According to r2SCAN+rVV10, Cu₂SiSr (P6₃/mmc, #194) has a net moment of 0.00 μB per atom.

According to DFT-r2SCAN, B2 PdCu (Pm-3m) has a net moment of 0.00 μB per atom.

According to r2SCAN+rVV10, LaGeI (P-3m1) has a net moment of 0.00 μB per atom.

At the DFT-r2SCAN level, Mo4ReP5 (Amm2) shows a net moment of 0.00 μB per atom.